DFT results

[DFT-HSE06] bixbyite In2O3 (Ia-3), In-site Ti complexed with O-site C, charge +2, spin 1/2, on the In site with 6 O at a mean 2.19 Å, about C1 symmetry, nucleus: In with 5 O at 2.12 to 2.16 Å, 3.46 Å from the atom with the most spin: ¹¹⁵In nuclear quadrupole coupling constant = 242 MHz, nuclear quadrupole coupling asymmetry η = 0.34, Voronoi spin population of the atom = 0.005 electrons, s contribution to the site's PAW-sphere spin magnetisation = 0.001 electrons, integrated p spin density inside the atomic PAW sphere = 0.002 electrons, d-projected spin magnetization within the atom's PAW sphere = 0.001 electrons